Computed values

a single zinc adatom at an A-type step, with its square microfacet, on Ag(111) was studied in transition-state theory on RPBE with r2SCAN+rVV10's prefactor (remark: the same calculation in r2SCAN+rVV10 missed its lab check on barriers; only a scale, as the barrier is under 3 kT), where its terrace hopping rate per path at 25 °C equals 2.6e+11 s⁻¹, its terrace hopping rate per path at 100 °C equals 3.7e+11 s⁻¹, its terrace hopping rate per path at 250 °C equals 5.5e+11 s⁻¹ and its terrace hopping rate per path at 400 °C equals 6.9e+11 s⁻¹.
Within LAK on r2SCAN geometries, a Zn atom (bonded to 4 O and 1 H; to 5 O without the defect; 1.76 Å from the defect) at an O vacancy holding one H (charge +1; as H on metal; the missing O was bonded to 1 In, 2 Ga and 1 Zn; nearest metals Ga at 1.8 Å, Zn at 2.1 Å, Ga at 2.3 Å, In at 2.4 Å and Ga at 3.5 Å) in amorphous In-Ga-Zn-O (In:Ga:Zn = 1:4:1) (remark: such values missed their lab check; a learned potential made the glass) is found to have a C_Q (e²qQ/h) of ⁶⁷Zn of 21.4 MHz.
Within r2SCAN meta-GGA, La-doped antipolar orthorhombic Pbca ZrO$_{2}$ with 6.25% La on the cation sites and 1.56% charge-compensating O vacancies on the O sites (Zr$_{30}$La$_{2}$O$_{63}$ SQS supercell, one configuration, matched to the polar phase's (001) plane at 0% biaxial strain, own lowest-energy orientation) (remark: not checked against measurements) is found to have a shortest pseudocubic lattice parameter of 5.099 Å, a median of the three pseudocubic lattice parameters of 5.129 Å and a maximum pseudocubic lattice parameter of 5.317 Å.
Within B2GP-PLYP-D3(BJ)//ωB97X-D3(BJ), the gas-phase dissociation FeCpMe(CO)2 → FeCp(CO)2 + CH3 (remark: not checked against measurements; spin-contaminated) is found to have a BDE(0 K) of 2.09 eV.
Within DFT (PBEsol), the band of the O-H stretch of hydrogen-bonded OH bonded to Hf (one mode per cell) at the reacting site after the step O-Hf(C5H5)(NMe2)(OH)* + H2O → O-Hf(C5H5)(OH)2* + HNMe2 (earlier: HfCp(NMe2)3 binds at O-H and loses NMe2 as HNMe2, then H2O replaces the grafted group's NMe2 with OH, releasing HNMe2) on α-cristobalite SiO2(101) with 4.9 single silanols per nm² (1.6 nm² cell) (remark: not checked against measurements; the product may have lower forms; rough, from few k-points) is found to have an IR intensity per cell summed over both in-plane directions of 1300 km/mol.
Within harmonic transition-state theory on rev-vdW-DF2, the reaction Ru(CH3CH(CH2)CH3)F4* → RuF4* + CH3CH(CH2)CH3* on Al/Ru-terminated RuAl(110) (remark: this method missed its lab check on barriers) is found to have a log10 k$_{fwd}$ (s⁻¹) at 200 °C of -3.9, a log10 k$_{fwd}$ (s⁻¹) at 300 °C of -1.1, a log10 k$_{fwd}$ (s⁻¹) at 400 °C of 0.9 and a common logarithm of the rate constant of the back reaction in s⁻¹ per site, at 300 °C and unit coverages of -6.0.
Within LAK on r2SCAN geometries, an O atom (bonded to 2 In and 2 Zn; 2.97 Å from the defect) at an O vacancy holding one H (charge +1; as H on metal; the missing O was bonded to 4 In; nearest metals In at 2.1 Å, In at 2.2 Å, In at 2.4 Å, In at 2.7 Å and Zn at 3.0 Å) in amorphous In-Ga-Zn-O (In:Ga:Zn = 2:1:3) (remark: such values missed their lab check; a learned potential made the glass) is found to have a ¹⁷O QCC (C_Q) of -3.46 MHz.
a vacancy on the O sublattice at the 180° ferroelectric domain wall on (010) in polar orthorhombic (Pca2₁) HfO$_{2}$ (with the tetragonal pattern kept and the polar layers in register, at +1% biaxial strain across the polar axis, charge +2, defect at (0.25, 0.75, 0.25) of the non-polar parent's cell, 3-fold O site, one defect per 53 Å² of wall, wall moving with oxygen staying in its cation tetrahedron) was studied in PBEsol on r2SCAN+rVV10 geometries (remark: not checked against measurements), where its pristine-wall migration barrier for the same area of wall equals 0.288 eV.
Within r2SCAN meta-GGA, lattice diffusion of Y in fcc Rh (remark: this method missed its lab check) is found to have an energy penalty for substitutional occupancy by Y relative to its most stable state there of 0.00 eV and an energy of the Y–vacancy complex on Rh sites above the most stable Y configuration there of 1.33 eV.
Within HSE06 hybrid DFT, a Fe atom occupying a Si lattice site in zinc-blende Si$_{0.5}$Ge$_{0.5}$ (F$\bar{4}$3m) (an ordered alloy, charge 0, spin 2, about C3v symmetry, nucleus: Si with 4 Ge at 2.38 to 2.41 Å, 3.96 Å from the atom with the most spin, mean of 6 alike) (remark: the isotropic part lacks core polarization) is found to have a ²⁹Si a$_{iso}$ of -5.03 MHz and an axial component b of the ²⁹Si hyperfine tensor (A∥ = a + 2b) of -0.98 MHz.
GaAlAs$_{2}$:Be (P-4m2, [Be] = 6.8×10²⁰ cm⁻³, 6.25% of Ga sites) (long-range-ordered alloy, regularly spaced neutral dopants, constrained to the pristine r2SCAN cell, no SO coupling) was studied in LAK on r2SCAN geometries (remark: the same calculation in HSE06 missed its lab check), where its m$_{opt}$,c of the pristine host under rigid-band hole doping to the same carrier concentration equals 0.498 m_0 and its rigid-band basal-plane (⊥ c) hole optical mass of the dopant-free host at the same carrier concentration equals 0.499 m_0.
Within r2SCAN+rVV10, a freestanding GaN thin film with (10$\bar{1}$0) orientation and 6 cation layers derived from the wurtzite structure (P63mc) (2×1 cell, bare, 1 Sc_Ga per 33 Å² cell, dopants in the outermost cation layer) (remark: this method missed its lab check) is found to have a scandium segregation energy relative to the mid-slab position, negative values favorable of -0.416 eV per Sc.
Within r2SCAN+rVV10, Ca/Zr co-doped zinc-blende Al$_{0.75}$Sc$_{0.25}$N (8.33% Ca and 8.33% Zr, as fractions of cation sites) (zero stress, one Al$_{28}$Sc$_{12}$Zr$_{4}$Ca$_{4}$N$_{48}$ special quasirandom structure (SQS)) is found to have a mean q$_{B}$(Al) of 2.48 e, a mean q$_{B}$(Sc) of 1.85 e, a mean q$_{B}$(Ca) of 1.42 e, a mean q$_{B}$(Zr) of 2.24 e and a mean q$_{B}$(N) of -2.21 e.
the reaction 9 Cu(P(CH3)3)(acac)(g) + 9 [Al(CH3)2Cl]2(g) → Cu9Al4(s) + 9 Al(acac)Cl2(g) + 5 Al(CH3)3(g) + 9 P(CH3)3(g) + 21 CH3(g) (acac: acetylacetonate) was studied in r2SCAN+rVV10//rev-vdW-DF2 (remark: this method missed its lab check, putting depositions too far uphill), where its reaction energy (electronic) equals 22.55 eV, its thermodynamic driving force as ΔG of reaction at 200 °C, each gas at 1 bar equals 2.74 eV, its thermodynamic driving force as ΔG of reaction at 300 °C, each gas at 1 bar equals -0.81 eV and its thermodynamic driving force as ΔG of reaction at 400 °C, each gas at 1 bar equals -4.30 eV.
gaseous MoCl(OMe) (name: chloro(methoxo)molybdenum) was studied in G0W0@ωB97X-D3(BJ)//ωB97X-D3(BJ) (remark: not checked against measurements), where its electron binding energy of occupied level 1, numbered downward from the highest with degenerate levels taken together equals 8.0 eV, its electron binding energy of occupied level 2, numbered downward from the highest with degenerate levels taken together equals 8.4 eV, its electron binding energy of occupied level 3, numbered downward from the highest with degenerate levels taken together equals 9.3 eV, its electron binding energy of occupied level 4, numbered downward from the highest with degenerate levels taken together equals 11.0 eV, its electron binding energy of occupied level 5, numbered downward from the highest with degenerate levels taken together equals 11.2 eV and its electron binding energy of occupied level 6, numbered downward from the highest with degenerate levels taken together equals 11.3 eV.
the reaction NiCl2* + Si* → NiCl* + SiCl* on Ni-terminated δ-Ni2Si(100) (axes b < a < c) precovered with 13.4 Si per nm² (A = 1.05 nm²) was studied in r2SCAN+rVV10//rev-vdW-DF2 (remark: the same calculation in rev-vdW-DF2 missed its lab check on clean surfaces' barriers; the surface itself rearranges; it may split as it lands; the barrier may be too low, as DFT didn't follow the whole path), where its E$_{act}$ vs. separately adsorbed reactants equals 0.36 eV.
Within B3LYP-D4/C-PCM, the aqueous oxidation of the Ge-Si bond of Ge(OH)2F-SiH3 (a cluster model of SiGe) by HO2⁻ (3 further explicit waters, etchant at 1 mol/L, multistep oxidation) (remark: this method missed its lab check; another path, with a much lower barrier, may be taken instead; ωB97M-V's barriers for Ge and SiGe are far above those from measured etch rates) is found to have a Gibbs free energy increase at 25 °C between the two points that define the ωB97M-V barrier of 33.6 kJ/mol.
Within rev-vdW-DF2, an ordered monolayer of the thiol C12H26S (R-SH → RS* + ½ H2, R = dodecyl) on clean titanium (0001) surface (5.39 × 10¹⁴ molecules/cm², 2 per cell) (remark: not checked against measurements; r2SCAN+rVV10's magnetism here may be an artefact) is found to have a work function Φ of the uncoated substrate of 4.56 eV.
Within r2SCAN ΔSCF on r2SCAN+rVV10 geometries, a C atom (bonded to 3 H and C; one of 8 alike) of intact adsorbed Hf(OiPr)4 on bare Mo(110) surface (surface coverage 0.65 nm⁻²) (remark: not checked against measurements) is found to have a core-level C 1s binding-energy shift (relative to C bonded to 3 H and C in gaseous Hf(OiPr)4, after adding the adsorbate-free surface's work function) of -0.66 eV, an initial-state part of the C 1s shift (relative to C bonded to 3 H and C in gaseous Hf(OiPr)4, after adding the adsorbate-free surface's work function) of 1.33 eV and a final-state (screening) part of the C 1s shift (relative to C bonded to 3 H and C in gaseous Hf(OiPr)4, after adding the adsorbate-free surface's work function) of -1.99 eV.
The band of the Ru-C stretch of C bonded to O, Ru and two W (mixed with the symmetric W-C stretch of C bonded to O, Ru and two W; the higher in wavenumber of 2 such; one mode per cell) at the reacting site after the step Ru(dmbd)(CO)3 → Ru(dmbd)(CO)2* + CO* (dmbd = 2,3-dimethylbutadiene) on bare W(110) (1.1 nm² cell) was studied in DFT (PBEsol) (remark: not checked against measurements; the product may have lower forms), where its out-of-plane IR intensity per cell equals 0.1 km/mol.
Within RPBE//rev-vdW-DF2, the reaction Zr(CH3)CpCl2* + H* → ZrCpCl2* + CH4* on Al-terminated D023-ZrAl3(110) is found to have an E$_{act}$ vs. separately adsorbed reactants of 0.75 eV.
An H atom (neighbours Ga at 1.63 Å (which has 2 O), Zn at 2.20 Å (4 O); nearest O at 2.55 and 2.65 Å) at an O vacancy with one H 2.9 Å away (charge -1; as H on metal; the missing O was bonded to 3 Ga; the metals nearest to the vacant site are Ga at 1.5 Å, Ga at 1.6 Å, Ga at 2.1 Å, Ga at 3.1 Å and Ga at 3.5 Å) in amorphous Ga-Zn oxide (Ga:Zn = 5:1) was studied in LAK on r2SCAN geometries (remark: such values missed their lab check, which had only other elements; a learned potential made the glass; metals trap two of the electrons), where its ²H quadrupole coupling constant C_Q equals 0.063 MHz and its quadrupolar asymmetry parameter η$_{Q}$ equals 0.06.
A free-standing [10$\bar{1}$0] nanowire (d = 0.64 nm) of Pd$_{2}$Al$_{3}$ (P$\bar{3}$m1) (Al$_{9}$Pd$_{6}$ per period, 15 atoms in total) was studied in PBEsol on rescaled r2SCAN geometries (remark: not checked against measurements; partly reconstructed from the ideal cut), where its energy ΔE above the bulk crystalline phase (T = 0 K) equals 1.041 eV/atom and its energy relative to bulk, normalised to the nominal surface area (T = 0 K) equals 1.70 J/m2.
A defect pair of a C antisite on the Si site and a F atom occupying a C lattice site in 4H-SiC (hk configuration, Si(h) and C(k) sites, total magnetic moment 1 μ_B for q = 0 and 0 μ_B for q = -1) was studied in DD-r2SCAN (remark: from an extrapolated curve; such barriers missed their lab check, and real ones can be far lower), where its classical h⁺ capture barrier (CCD curve crossing, q$_{initial}$ = -1) equals 1.43 eV.
Zn in solid solution in Pd$_{2}$Si (P$\bar{6}$2m) (chemical potentials bounded by the elemental phases or spontaneous vacancy formation, competing compounds not considered) was studied in PBEsol on r2SCAN geometries (remark: the same calculation in r2SCAN missed its lab check), where its equilibrium E$_{a}$ for Pd-vacancy-assisted diffusion from the ground-state site, Pd-rich equals 5.14 eV and its Si-rich equilibrium activation enthalpy of diffusion via V_Pd, with its most stable site as the zero of energy equals 1.74 eV.
the gas-phase reaction Hf(CH3O)(MeCp)2(CH3) + B(OH)(OSiH3)2 → Hf(OB(OSiH3)2)(CH3O)(MeCp)2 + CH4 (second reactant: a molecular model of boron's hydroxyl; surface modeled: silica) was studied in transition-state theory with Eckart tunneling on PBE0-D3(BJ)//ωB97X-D3(BJ) (remark: not checked against measurements; another of the model's groups binds in the highest saddle, which may lie too low), where its log10 k at 100 °C (high-pressure limit, k in cm³ molecule⁻¹ s⁻¹) equals -20.3, its log10 k at 200 °C (high-pressure limit, k in cm³ molecule⁻¹ s⁻¹) equals -19.9, its log10 k at 300 °C (high-pressure limit, k in cm³ molecule⁻¹ s⁻¹) equals -19.6 and its log10 k at 400 °C (high-pressure limit, k in cm³ molecule⁻¹ s⁻¹) equals -19.4.
Within r2SCAN+rVV10, the etch step *Ta + *OH + HCl(g) + H2O(g) → *Ta-Cl + H2O(g) + H2O(g) (HCl turning OH into H2O, with H2O as the proton's relay) on a-Ta$_{2}$O$_{5}$ with 4.7 surface OH sites per nm² (initial Ta coordination: O at 1.90, O at 1.90, O at 1.90, O at 2.04, O at 2.09, O at 2.10 Å, lateral cell area 1.27 nm²) (remark: one patch of a glass that a learned potential made; the saddle covers only a later part of the step; the surface is metastable, as it has a lower form; so low a frequency is only rough) is found to have a lower limit of the transition-state imaginary vibrational frequency of 66 cm⁻¹.
The reaction O-H* + O-HfCl3* → (O)2HfCl2* + HCl (later ligand exchange; following O-H* + HfCl4 → O-HfCl3* + HCl; the grafted Hf is bonded to one O and two OH of the surface) on hydroxylated α-Al2O3(0001), with 15.3 bridging OH per nm² (1.37 nm² cell) was studied in HSE06-D3(BJ)//r2SCAN+rVV10 (remark: not checked against measurements), where its reaction energy to separated products at the most favourable site found equals 1.58 eV.
the HF/H$_{3}$O⁺ etching of the Ge-H bond of the GeH$_{2}$(SiH$_{3}$)-H cluster (model for SiGe) in water (3 additional explicit water molecules, 1 M preassociated etchant, direct pathway without adduct formation) was studied in ωB97M-V/C-PCM//B3LYP-D4 (remark: this method missed its lab check), where its relative Gibbs energy of the pre-reactive complex (25 °C, separated reactants as zero) equals 46.7 kJ/mol, its ΔG‡ vs. separated reactants (Ge–F formation, Ge–H cleavage, 3 H transfers, 25 °C) equals 142.9 kJ/mol and its free energy of the product complex with respect to the isolated reactants at 25 °C equals 18.7 kJ/mol.
the reaction Cu(P(CH3)3)(Cp)* → Cu(cyclo[CCHCHCHCH])(P(CH3)3)* + H* on Cu(111) was studied in harmonic transition-state theory on r2SCAN+rVV10//rev-vdW-DF2 (remark: the same calculation in rev-vdW-DF2 missed its lab check on barriers; an adsorbate's ring lies on the surface, and has nearly left its metal), where its common logarithm of the rate constant of the back reaction in s⁻¹ per site, at 300 °C and unit coverages equals 1.5.
Within ωB97M-V without VV10//ωB97X-D3(BJ), gaseous Ti(NHtBu)(OMe)3 (name: (tert-butylamido)trimethoxotitanium) (remark: not checked against measurements) is found to have an electronic contribution to the mean static polarizability of 22.5 Å3.
Within PBEsol ΔSCF on HSE06 geometries, an Al atom (bonded to 1 H at 1.77 Å and 4 N at 1.92 to 2.00 Å; bonded to the added H; 4.2 Å into the Al0.25Ga0.75N from the interface at the Ga face (0001) of GaN) at interstitial H (charge -1; 4.8 Å into the Al0.25Ga0.75N from the interface at the Ga face (0001) of GaN) in a stack of pseudomorphic Al$_{0.25}$Ga$_{0.75}$N/GaN(0001) (remark: atoms' shifts narrowly missed their lab check; one small model of the interface; the alloy is an ordered stand-in; the frozen core made Al's shifts 12% off in test molecules) is found to have an initial-state part of ΔE$_{B}$(Al 2p) w.r.t. the mean E$_{B}$ of interior sites in Al$_{0.25}$Ga$_{0.75}$N with the defect absent of -0.48 eV and a final-state contribution to the Al 2p binding-energy shift relative to the mean line inside defect-free Al$_{0.25}$Ga$_{0.75}$N of -0.10 eV.